| Compound | Symmetry | Case | Functional | Remark | Result |
|---|---|---|---|---|---|
| NbIr | #123 | - | PBEsol+DMFT | - | largest long-lived d-shell local moment in the paramagnetic state 0.082 Bohr magnetons; largest equal-time local magnetic moment of any d shell 1.714 Bohr magnetons; quasiparticle mass enhancement 1.074 |
| Nb2Au | #140 | - | PBEsol+DMFT | - | largest long-lived d-shell local moment in the paramagnetic state 0.111 Bohr magnetons; largest equal-time local magnetic moment of any d shell 1.773 Bohr magnetons; quasiparticle mass enhancement 1.137 |
| Cr2Pt4NiPd | #139 | - | PBEsol+DMFT | - | largest long-lived d-shell local moment in the paramagnetic state 3.530 Bohr magnetons; largest equal-time local magnetic moment of any d shell 3.772 Bohr magnetons |
| cobalt monoboride | #62 | ε_biax = -3% in the (010) plane | PBEsol+DMFT | - | largest long-lived d-shell local moment in the paramagnetic state 0.043 Bohr magnetons; largest equal-time local magnetic moment of any d shell 1.389 Bohr magnetons; quasiparticle mass enhancement 1.259 |
| L10 FePt | P4/mmm | - | PBEsol+DMFT | - | largest long-lived d-shell local moment in the paramagnetic state 2.548 Bohr magnetons; largest equal-time local magnetic moment of any d shell 2.792 Bohr magnetons |
| Ti2AgNiAl2 | #187 | - | PBEsol+DMFT | - | largest long-lived d-shell local moment in the paramagnetic state 0.304 Bohr magnetons; largest equal-time local magnetic moment of any d shell 1.676 Bohr magnetons; quasiparticle mass enhancement 1.294 |
| Mo2Ir | #187 | - | PBEsol+DMFT | - | largest long-lived d-shell local moment in the paramagnetic state 0.096 Bohr magnetons; largest equal-time local magnetic moment of any d shell 1.776 Bohr magnetons; quasiparticle mass enhancement 1.098 |
| Ba2LaRuO6 | #148 | ε_biax = +0.75% in the (0001) plane | PBEsol+DMFT | not the ground state | largest long-lived d-shell local moment in the paramagnetic state 2.394 Bohr magnetons; largest equal-time local magnetic moment of any d shell 2.704 Bohr magnetons |